{"compound": "bare Rh(111) surface", "system": "MoCl5 adsorbed on a full inhibitor layer of (dimethylamino)trimethylsilane (bound by SiMe3(NMe2) → SiC5H14N* + ½ H2; 2.0 per nm²), 0.99 nm² periodic slab model", "method": "r2SCAN+rVV10", "remark": "r2SCAN+rVV10's magnetism here may be an artefact; the inhibitors move aside, over an unknown barrier", "d_min(Cl_molecule–Rh_surface) [Å]": 2.34, "d_min(Mo_molecule–Rh_surface) [Å]": 2.48, "z-position of the precursor Mo relative to the top heavy atom of the undisturbed layer [Å]": -2.7, "net Bader charge of the adsorbed molecule [e]": -1.04}